Ca2NiPdN [P4/mmm] / r²SCAN / formation enthalpy: -0.68 eV/atom
YCoSi3 [Cmmm] / r²SCAN / formation enthalpy: -0.62 eV/atom
Ag4GaTe5 [I4/m] / r2SCAN+rVV10 / formation enthalpy: -0.08 eV/atom
Cs2Cr(SO4)2·6H2O [P21/c] / r2SCAN+U / formation enthalpy: -1.46 eV/atom
C16H12Ag2N8 [P-1] / r2SCAN+rVV10 / formation enthalpy: 0.15 eV/atom
CdPtPuO6 [P-31c] / r²SCAN / formation enthalpy: -1.64 eV/atom
Sr2CuO2I [R-3m] / r²SCAN / formation enthalpy: -2.15 eV/atom
PdAl6Si2 [P-62m] / r²SCAN / formation enthalpy: -0.13 eV/atom
Sr2VO4 [Pna21] / r2SCAN+U / formation enthalpy: -2.99 eV/atom
KBeCmF6 [P21/m] / r²SCAN / formation enthalpy: -3.78 eV/atom
FrAuPuSe3 [Cmcm] / r2SCAN+rVV10 / formation enthalpy: -1.27 eV/atom
NbCoZn2 [F-43m] / r²SCAN / formation enthalpy: -0.06 eV/atom